Computed values

According to rVV10, Ta substituting for Nb (site 2 of 2) in Nb2MoSe4Te2 [P3m1] (25% Ta) has a lattice constant a of 3.532 Å, a lattice constant c of 20.62 Å, a mean distance from the doped site to its 6 nearest neighbours of 2.643 Å and a change in volume per atom of -0.059 %.
According to r²SCAN+D3(BJ), Sn2GeS2Se4 [P3m1] has a lattice constant a of 3.697 Å and a lattice constant c of 18.37 Å.